DFT results

Q: What does DFT (r2SCAN) give for BaHfW2O6 [No. 38]?
A: The magnetic moment is 0.00 Bohr magnetons per atom.

Task: estimate the DFT (r2SCAN) result for germanium(IV) oxide [No. 6].
Answer: magnetic moment 0.00 Bohr magnetons per atom

Task: estimate the DFT (r2SCAN) result for NiPtBe2 [No. 225].
Answer: magnetic moment 0.00 Bohr magnetons per atom

Task: estimate the DFT (r2SCAN) result for AcPbGe [No. 63].
Answer: magnetic moment 0.00 Bohr magnetons per atom

Task: estimate the DFT (r2SCAN) result for BiZr8Te15 [No. 8].
Answer: magnetic moment 0.00 Bohr magnetons per atom

Q: What does r²SCANh give for BeGa23Nb5PO48 [No. 8] (remark: the magnetic order is undecided)?
A: The magnetic moment is 0.01 Bohr magnetons per atom.

Task: estimate the DFT (r2SCAN) result for glaserite tripotassium sodium disulfate.
Answer: magnetic moment 0.00 Bohr magnetons per atom

Task: estimate the r²SCAN+rVV10 result for In4Al5Sb9 [No. 119].
Answer: magnetic moment 0.00 Bohr magnetons per atom

Q: What does DFT (r2SCAN) give for VRhIr2Pt2 [C2/m]?
A: The magnetic moment is 0.00 Bohr magnetons per atom.

Task: estimate the r²SCAN+rVV10 result for Na2Ni3Ge4 [No. 164].
Answer: magnetic moment 0.00 Bohr magnetons per atom

Task: estimate the r²SCAN+rVV10 result for Pb2BiTe4 [C2/m].
Answer: magnetic moment 0.00 Bohr magnetons per atom

Q: What does DFT (r2SCAN) give for carborundum [No. 26]?
A: The magnetic moment is 0.00 Bohr magnetons per atom.